| Crystal | Case | Method | Total energy per atom referenced to zero strain [meV atom⁻¹] | Shearing stress [GPa] |
|---|---|---|---|---|
| wolframite indium tantalate | shear strain of +1.5% between the [100] and [010] directions | AM05 | 0.579 | 0.999 |